DFT results

rocksalt YS; LDA; ΔEf: -2.23 eV atom⁻¹